DFT results

vacant O site near the boundary between non-crystalline Al2O3 and non-crystalline SiO2, d_int = 2.6 Å (in a-Al2O3, from interface #1) by TASK (remark: one site in one model; a nearby site is lower; a lower state of another sort isn't counted; a lower structure may be missing; the same calculation in HSE06 missed its lab check) => transition level above valence band of amorphous Al2O3 (+2/+1) 2.33 eV